DFT results

* rhombohedral TlAgBi2SnSe3S2 (R3m, rhombohedral): r2SCAN+rVV10 bulk modulus 53 GPa
* tetragonal SiSe4 (P-4, tetragonal): r2SCAN+rVV10 bulk modulus 21 GPa
* orthorhombic intermetallic V2RhIr (Amm2, orthorhombic): r2SCAN bulk modulus 253 GPa
* rhombohedral TeS2 (R-3m, rhombohedral): r2SCAN+rVV10 bulk modulus 32 GPa
* rhombohedral Pa2PbC (protactinium lead carbide) (R-3m, rhombohedral): r2SCAN bulk modulus 96 GPa
* trigonal Cd3PI2 (P-3m1, trigonal): r2SCAN+rVV10 bulk modulus 25 GPa
* tetragonal intermetallic ZnAl (I41md, tetragonal): r2SCAN bulk modulus 79 GPa
* orthorhombic Sr2SiS4 (Fddd, orthorhombic): r2SCAN+rVV10 bulk modulus 47 GPa